Simulation summary

When neutral interstitial Li in SnTi2O6 in #5 (36-atom cell) is calculated with GGA-PBEsol, the M_tot per cell is 1 μ_B and the max. atomic spin moment ms is 0.095 μ_B.
When Mo4S7Se in #8 is calculated with r2SCAN+D3(BJ)-ATM (remark: doubtful: it includes the strain energy of another functional's geometry), the formation energy from the elements is -1.0 eV atom⁻¹.
We ran HSE06 on the neutral Te vacancy in a sheet of molybdenum ditelluride (MoTe2) (36-atom cell) and found that its calculated maximum gap around the Fermi energy is 1.351 eV and its calculated HOMO-LUMO gap is 1.351 eV.
We ran PBE+D4 on a (11-20)-oriented rhombohedral BiAlO3 surface (10.7 Å film) and found that its electron affinity (EA) is 3.8 eV.
We ran GGA-PBE on a substitutional Mg impurity at the Fe site in HFeSe2 in #58 (under +0.8% of biaxial strain in the (001) plane (on the ordered crystal's own axes), 25% Mg) and found that its M_tot per cell is 3.645 μ_B and its max. atomic spin moment ms is 1.153 μ_B.
When InAl2B3N6 in Cm is calculated with GGA-PBEsol, the ρ_calc is 4.522 g/cm³, the average nearest-neighbor distance ⟨dNN⟩ is 1.673 Å, the lattice parameter along the a axis is 11.06 Å, the cell length b is 2.871 Å, the lattice parameter c is 6.824 Å and the conventional unit-cell parameter β is 104.7 deg.
When Nb2W2S5Te3 in #8 is calculated with PET-OMat-S (machine-learned potential) (remark: doubtful: it includes the strain energy of another functional's geometry), the energy of mixing ΔE_mix (reference states: W4S5Te3 and Nb4S5Te3, both in space group Cm) is -7.427 meV per atom.
When a substitutional Se impurity at the F site (next to 2 Cs and 4 Rb) in Cs2RbF3 in #69 (under -1.2% of biaxial strain in the (110) plane ({100} on the underlying cubic axes), 1 in 15) is calculated with GGA-PBE, the lattice parameter along the a axis is 5.940 Å, the cell length b is 6.265 Å, the lattice parameter c is 17.78 Å, the average distance from the dopant site to its 6 nearest neighbors is 3.310 Å and the relative change in mean atomic volume is 3.393 %.
We ran optB88-vdW on Ta3CN2 in #155 and found that its N(E) within ~0.4 eV of EF is 0.420 states/eV per atom.
When a (001)-oriented rutile tin dioxide surface in #136 (4.8 Å film) is calculated with HSE06@PBE, the calculated Eg (direct) is 2.280 eV. Experiment gives bulk SnO2 (P42/mnm) a band gap of 3.6 eV (bulk).
When a (100)-oriented TiNiSi2 surface in #31 (5.7 Å film) is calculated with PET-OMat-S (machine-learned potential), the surface formation energy is 1.4 J/m^2.
We ran r²SCAN on vacancy-ordered double perovskite cesium hexachlorostannate in #225 and found that its calculated maximum gap around the Fermi energy is 3.191 eV and its calculated HOMO-LUMO gap is 3.191 eV. In the lab, Cs2SnCl6 (Fm-3m) shows a band gap of 3.9 eV (vacancy-ordered double perovskite).